the gas-phase ligand exchange ReF6 + Al(CH3)2Cl → ReClF5 + Al(CH3)2F was studied in ωB97X-D3(BJ), where its Re-Cl distance (new bond, first product) equals 2.24 Å, its Mayer bond order of the first product's new rhenium–chlorine bond equals 1.22, its Hirshfeld partial charge on the Re atom of the first product equals 0.84 e, its length of the new aluminum–fluorine bond in the second reaction product equals 1.67 Å, its Al–F Mayer bond order in the second product (new bond) equals 1.06 and its Hirshfeld charge of the aluminum atom in the second product equals 0.65 e.